Calculated properties

- TaP (I4_1md), unsupported (001) film with a thickness of 0.57 nm, made, thickness: 4 atomic layers, termination: asymmetric (Ta on top), adsorbate: O (ordered, top side only), coverage: 9 atoms/nm²: RPBE on rescaled r²SCAN geometries (remark: this method missed its lab check on elements' work functions) work function (mean of the top and bottom faces) 5.19 eV
- InAlP2 (P-4m2) doped with beryllium to 3.4×10²⁰ cm⁻³ (3.12% of the aluminum sites), ordered alloy supercell, periodic charge-neutral doping, pristine r2SCAN lattice constants, SOC not included: TASK on r²SCAN geometries (remark: not checked against measurements) number of free holes per dopant 1
- an O vacancy with 2 N in place of 2 O beside it near the interface of monoclinic HfO2(001) on amorphous SiO2, 0.7 Å into the monoclinic HfO2 from interface 1: r2SCAN meta-GGA (remark: one site in one model; shallow levels aren't counted; involves a charge at which two N have bonded as N2 or its anion; the defect moves or rebonds away from this site; a nearby site is lower; a lower state of another sort isn't counted; includes a wider rearrangement of the stack) stable charge with the Fermi level at the VBM of monoclinic HfO2 5 e, stable charge with the Fermi level at the CBM of monoclinic HfO2 -2 e
- acetylacetone (enol) adsorbed on Ge(110), with one H on each top Ge atom, molecular adsorption, coverage 0.74 nm⁻²: rev-vdW-DF2//r²SCAN+rVV10 (remark: not checked against measurements) adsorption energy (negative if bound) -0.38 eV
- hydroxylated monoclinic HfO2(-111) with 2.3 terminal and 2.3 bridging OH/nm², reaction O-Ta(NtBu)(NEt2)2* + H2O → O-Ta(NtBu)(NEt2)(OH)* + HNEt2 (co-reactant's ligand exchange; following O-H* + Ta(NtBu)(NEt2)3 → O-Ta(NtBu)(NEt2)2* + HNEt2; the grafted Ta is bonded to two O of the surface), in-plane supercell area 1.31 nm²: transition-state theory on RPBE//r²SCAN+rVV10 (remark: r2SCAN+rVV10 missed its lab check on barriers; a higher saddle may lie on the way; the barrier may be largely the molecule's release from another site) log10 of the rate of crossing the barrier in s⁻¹ (from the gas at 1 Torr, per free site, 200 °C) -0.9, log10 of the rate of crossing the barrier in s⁻¹ (from the gas at 1 Torr, per free site, 300 °C) -0.5, log10 of the rate of crossing the barrier in s⁻¹ (from the gas at 1 Torr, per free site, 400 °C) -0.1, log10 of the rate constant of crossing the barrier in s⁻¹ (from the adsorbed state, 100 °C) 4.1, log10 of the rate constant of crossing the barrier in s⁻¹ (from the adsorbed state, 200 °C) 5.9, log10 of the rate constant of crossing the barrier in s⁻¹ (from the adsorbed state, 300 °C) 7.1
- reaction Ru(EtCp)(dmpd)* + H* → Ru(EtCp)* + Hdmpd* on Ru(10-15), Hdmpd: 2,4-dimethyl-1,3-pentadiene, dmpd: 2,4-dimethylpentadienyl: harmonic transition-state theory on rev-vdW-DF2 (remark: this method missed its lab check on barriers; an adsorbate's ring lies on the surface, and has nearly left its metal; the barrier may be far too high, as the path may not begin at the reactant's lowest pose; only an estimate, as no saddle converged) log10 of the backward rate constant in s⁻¹ (300 °C, per site at unit coverages) -16.3
- hydroxylated (001) surface of anatase TiO2 with 4.7 terminal OH groups per nm², N atom (bonded to H, N and C) of intact adsorbed benzotriazole, areal coverage of 0.78 per square nanometer: r²SCAN ΔSCF on r²SCAN+rVV10 geometries (remark: not checked against measurements; the real surface's full reconstruction is left out) core-level N 1s binding-energy shift (relative to N bonded to H, C and N in gaseous benzotriazole) -0.15 eV, initial-state part of the N 1s shift (relative to N bonded to H, C and N in gaseous benzotriazole) 1.18 eV, final-state (screening) part of the N 1s shift (relative to N bonded to H, C and N in gaseous benzotriazole) -1.33 eV
- α-cristobalite SiO2(101) at a hydroxyl coverage of 4.9 nm⁻² (one OH per silanol Si), reaction O-H* + BEt3 → O-BEt2* + C2H6 (first ligand exchange), A_cell = 1.63 nm²: HSE06-D3(BJ)//r²SCAN+rVV10 with a CCSD(T) cluster correction (remark: r2SCAN+rVV10 missed its lab check on barriers) activation barrier (from the adsorbed state) 1.11 eV, transition-state energy (relative to the separated reactants) 0.53 eV, reverse barrier (from the adsorbed products) 2.50 eV, overall barrier (largest rise from any state to a later one, desorption included) 1.11 eV
- Ta4N3 (I4/mmm), F diffusing interstitially, via kick-out of N by F, at the rate-limiting saddle point for 3D diffusion, F coordinated by 3 Ta and 3 N, host N off-lattice: r2SCAN meta-GGA (remark: rough, from a coarse k-mesh) relaxation volume 15.6 Å³
- bare AlN(10-10), ordered monolayer of the phosphonic acid C6H6F9O3P (R-PO(OH)2 → RPO3H* + H*, R = 1H,1H,2H,2H-perfluorohexyl, H* on a surface anion), 3.24 molecules per nm², 1 per cell: optB88-vdW on rev-vdW-DF2 geometries (remark: not checked against measurements; protons moved, so the layer isn't quite the equation's product) reaction energy per molecule (from the uncoated surface and the gas, negative if favourable) -7.45 eV
- oxygen interstitial defect in a-Ga-Zn-O, Ga/Zn = 2/1, at a site where it rests at charge 0 as a peroxide ion, with O bonded to Ga at 1.90 Å, and O bonded to Zn at 2.05 Å, Zn at 2.08 Å, Ga at 2.19 Å: HSE06 hybrid DFT (remark: a learned potential made the glass; not checked against measurements, and a related check on crystals missed; one site in one model; includes a lasting rearrangement of the glass) transition level above valence band (0/-2) 1.87 eV
- hydroxylated α-Al2O3(0001) surface with 15.3 bridging OH groups per nm², band of the antisymmetric C-H stretch of CH2 bonded to C and Si (mixed with the antisymmetric C-H stretch of CH3 bonded to C; one mode per cell) at the reacting site after the step O-H* + Si(nPr)Cl3 → O-Si(nPr)Cl2* + HCl, 1.4 nm² per periodic cell: DFT (PBEsol) (remark: the product may have lower forms) mean length of the stretching bonds 1.104 Å
- amorphous InZnO_x (In/Zn = 2/1), O atom (bonded to 3 In and 1 Zn; 3.88 Å from the defect) at interstitial H (charge -1; as H on metal; nearest metals Zn at 1.6 Å, Zn at 1.7 Å, In at 2.9 Å, In at 3.3 Å and Zn at 3.6 Å): r2SCAN meta-GGA (remark: such values missed their lab check; a learned potential made the glass; usually not the lowest form at this charge; includes a lasting rearrangement of the glass) quadrupole coupling C_Q of ¹⁷O 1.81 MHz, field-gradient asymmetry η 0.64
- amorphous In-Ga oxide (In:Ga = 1:1), O atom (bonded to 2 In and 1 Ga; 2.73 Å from the defect) at interstitial H (charge -1; as a hydroxyl; nearest metals Ga at 2.4 Å, In at 2.7 Å, In at 2.8 Å, Ga at 3.0 Å and Ga at 3.1 Å): r2SCAN meta-GGA (remark: not checked against measurements; a learned potential made the glass; it may ionize in a larger cell; metals trap two of the electrons, and in HSE06 such forms are almost never as stable as charge +1; without the cell's charged background, about 0.2 eV higher per unit of positive charge; with the core hole its sign may differ) initial-state O 1s binding-energy shift (relative to its element's mean in the defect-free film) -0.31 eV, initial-state O 1s binding-energy shift (relative to the same atom without the defect) 0.16 eV
- monoclinic ZrO2, Ga–C defect pair (Ga(Zr)–C(O)), charge +1, at a 3-fold site of O, C1 symmetry, local vibrational mode: the 2nd highest of 2, an asymmetric O-C-O stretch: HSE06 at r²SCAN's lattice (remark: its lab check passed, but had no case like this; the structure may be metastable in r2SCAN) harmonic wavenumber 941 cm-1
- 4H-SiC (P63mc) with Pb on 1.56% of the Si sites (7.6×10²⁰ cm⁻³), periodic array of neutral dopants, site beside 4 C (hexagonal), at the undoped r2SCAN lattice, site symmetry 3m, no spin-orbit coupling: LAK on r²SCAN geometries (remark: not checked against measurements; another form is close in energy, and other methods may prefer it) shift on doping of the lowest level into which the valence band edge splits -0.342 eV, spectral weight of the lowest level into which the valence band edge splits 10 %, shift on doping of the second-lowest level into which the valence band edge splits 0.041 eV, spectral weight of the second-lowest level into which the valence band edge splits 87 %
- cubic Y2O3 (Ia-3), Ge on Y's site next to a vacancy of O, charge 0, spin 1/2, on the Y site with 6 O at a mean 2.28 Å, about C1 symmetry, nucleus: Y with 5 O at 2.16 to 2.35 Å, 3.68 Å from the atom with the most spin: HSE06 hybrid DFT (remark: this charge is never the stable one; the isotropic part lacks core polarization) isotropic ⁸⁹Y hyperfine coupling a -11.7 MHz, axial ⁸⁹Y hyperfine coupling b (A∥ = a + 2b) -2.01 MHz
- initially bare Mo(110), then modified (added S: 1.2 per nm²), recoil ejection of S from the surface, kick along the outward normal to the S atom, which has 4 S-Mo bonds to the surface and is outermost, 0.84 nm² cell at 0 K, one trajectory after a recoil of 6.759 eV: r²SCAN molecular dynamics greatest force pulling the S back 4.01 eV/Å, rise of the S at the greatest force 0.79 Å, angle of its flight from the normal (as the S comes clear) 0 degrees, kinetic energy of its lateral motion (as the S comes clear) 0.00 eV, kinetic energy of the slab (as the S comes clear) 0.10 eV, largest displacement in the slab (as the S comes clear) 0.25 Å
- ordered Hf0.5Zr0.5O2 (Pc), vacancy–Ta defect pair (V(Zr)–Ta(Hf)), atomically ordered alloy, global-minimum geometry for each charge state q: HSE06 hybrid DFT (remark: the supercell may bias an open shell's anisotropy; not checked against measurements) change in formation energy at a hydrostatic volume change of -1.5% (charge -4, Fermi level at the valence band top) 164 meV, change in formation energy at a hydrostatic volume change of +1.5% (charge -4, Fermi level at the valence band top) -171 meV, change in formation energy at -2% biaxial strain in the (001) plane (charge -4, Fermi level at the valence band top) 50 meV, change in formation energy at +2% biaxial strain in the (001) plane (charge -4, Fermi level at the valence band top) -232 meV, change in formation energy at -1% strain under uniaxial stress along [100] (charge -4, Fermi level at the valence band top) -69 meV, change in formation energy at +1% strain under uniaxial stress along [100] (charge -4, Fermi level at the valence band top) 50 meV
- cassiterite (SnO2), Nb–Ga defect pair (Nb(Sn)–Ga(Sn)), +1 charge state, S = 1/2, symmetry close to Cs: DD-PBE0 on HSE06 geometries net spin on all the Ga atoms -0.01 electrons, net spin on all the Nb atoms 0.00 electrons, net spin on all the O atoms 1.02 electrons, net spin on all the Sn atoms -0.01 electrons
- beta-Ga2O3 (C2/m), H–Ti defect pair (H(i)–Ti(Ga)), +1 charge state, spin-1/2, at the Ga site with 6 O neighbors at an average distance of 2.00 Å, near-C1 symmetry: HSE06 hybrid DFT net spin on all the Ga atoms 0.02 electrons, net spin on all the H atoms 0.00 electrons, net spin on all the O atoms 0.07 electrons, net spin on all the Ti atoms 0.91 electrons
- bare Cu(111), Sc atom (bonded to H and 11 C, and to Cu of the surface) of intact adsorbed ScCp3, coverage 1.14 per nm²: r²SCAN ΔSCF on r²SCAN+rVV10 geometries (remark: its lab check passed, but had no case like this; partly dissociated, with a bond stretched by over 18%; its calibration, in a metal, may not carry over; less sure for a transition metal in a compound) core-level Sc 2p3/2 binding energy (from the Fermi level, calibrated to one measured line) 399.53 eV
- reactant complex of the gas-phase protolysis SiH3N(CH3)2 + CH3C(O)OH → SiH2(N(CH3)2)(OC(CH3)(O)) + H2, S = 0: ωB97M-V//ωB97X-D3(BJ) (remark: not checked against measurements) enthalpy at 298 K relative to the separated reactants -37.1 kJ/mol
- reaction CH3* → CH2* + H* on Co/Si-terminated CoSi(100) with 6.8 CH3 per nm² preadsorbed, slab cell with a surface area of 1.17 nm²: rev-vdW-DF2 (remark: this method missed its lab check on clean surfaces' barriers; the layer rearranges into a higher form than its reference, and a lower one may exist) activation barrier from the adsorbed reactant 0.43 eV, reverse activation barrier from the separately adsorbed products 0.10 eV
- gaseous FeCp(CO), name: carbonyl(cyclopentadienyl)iron: binary-encounter-Bethe (BEB) theory on G0W0 levels//ωB97X-D3(BJ) (remark: not checked against measurements) total electron-impact ionization cross section at 50 eV 17.6 Å², total electron-impact ionization cross section at 70 eV 19.0 Å², total electron-impact ionization cross section at 100 eV 18.9 Å², total electron-impact ionization cross section at 200 eV 15.8 Å², total electron-impact ionization cross section at 500 eV 9.74 Å², total electron-impact ionization cross section at 1000 eV 6.05 Å²
- Si3Ge (P-4m2) with Bi on 1.56% of the Ge sites (1.9×10²⁰ cm⁻³), ordered alloy, periodic array of neutral dopants, at the undoped r2SCAN lattice, no spin-orbit coupling: LAK on r²SCAN geometries (remark: not checked against measurements; the sampled k-points may miss some valleys) Fermi level above the conduction band edge (undoped host with as many electrons in jellium) 0.200 eV
- bare W(110), B atom (bonded to 3 F, and to 3 W of the surface) of intact adsorbed BF3, coverage 0.88 per nm²: PBEsol ΔSCF on r²SCAN+rVV10 geometries (remark: its lab check passed, but had no case like this) core-level B 1s binding energy (from the Fermi level, calibrated to one measured line) 192.92 eV
- H2O2 adsorbed on Rh(111) precovered with 2.5 Me-amd per nm², 1.57 nm² cell, Me-amd: N,N'-dimethylacetamidinate: r²SCAN+rVV10//rev-vdW-DF2 (remark: the same calculation in rev-vdW-DF2 missed its lab check on clean surfaces; the slab's lower magnetic state isn't used) adsorption energy (negative if bound) -0.97 eV
- amorphous InGaO_x (In/Ga = 1/2), O atom (bonded to 3 In and 1 Ga; 3.72 Å from the defect) at an O vacancy holding one H (charge +1; as H on metal; the missing O was bonded to 3 Ga; nearest metals Ga at 1.9 Å, Ga at 2.3 Å, Ga at 2.7 Å, Ga at 2.9 Å and Ga at 2.9 Å): r2SCAN meta-GGA (remark: such values missed their lab check; a learned potential made the glass; the sign means little, as η is near 1) quadrupole coupling C_Q of ¹⁷O 1.77 MHz, field-gradient asymmetry η 0.95
- Si self-diffusion along the Σ5 (210)[001] symmetric tilt grain boundary in diamond-cubic Si, in the 0 charge state: r2SCAN meta-GGA (remark: not checked against measurements) activation energy including any defect formation (along [001]) 3.52 eV, activation energy including any defect formation (along [1-20]) 3.59 eV
- amorphous phase of InGaZnO4 (3 K/ps quench), O atom (neighbours Ga at 1.86 Å (which has 5 O), In at 2.10 Å (5 O), In at 2.10 Å (5 O); 2.57 Å from the defect) at an O vacancy (charge 0; the missing O was bonded to 3 In and 1 Zn; nearest metals In at 1.4 Å, In at 2.0 Å, In at 2.7 Å, Zn at 2.7 Å and Ga at 3.1 Å), 1 eV smearing, energy calibration from the experimental ZnO peak position: r²SCAN with a full core hole (remark: such values missed their lab check; a learned potential made the glass; it may ionize in a larger cell) onset of the O K-edge absorption (where the cross-section reaches 0.25 Mb) 531.39 eV, centroid of the O K-edge absorption (over 528 to 548 eV) 538.54 eV, peak energy of the O K-edge absorption (1st of 3 peaks) 533.4 eV, peak energy of the O K-edge absorption (2nd of 3 peaks) 536.6 eV, peak energy of the O K-edge absorption (3rd of 3 peaks) 538.9 eV
- Ir(111) slab with a p(2×2) array of O adatoms in threefold fcc positions (¼ monolayer), C atom (in CO; bonded to O, and to Ir of the surface) of reacted Cr(CO)6 (split into C4CrO4 (on Ir), CO2 (with O from the slab, with no bond to the surface) and CO (on Ir)), areal coverage of 0.98 per square nanometer: PBEsol ΔSCF on r²SCAN+rVV10 geometries (remark: not checked against measurements; other products may be lower) core-level C 1s binding-energy shift (relative to C bonded to O and Cr in gaseous Cr(CO)6, after adding the adsorbate-free surface's work function) -1.68 eV